{"compound": "α-quartz SiO2", "space_group": "P3221", "system": "carbon at an interstitial site, charge +2, atom: Si with 3 O at 1.56 to 1.78 Å, 1 C at 1.88 Å and 1 Si at 2.46 Å, part of the defect", "method": "r2SCAN", "remark": "metastable, as the same atoms form a lower defect", "Bader charge of Si (ground state) [e]": 3.09, "change in the Bader charge of Si (from the perfect crystal) [e]": -0.14}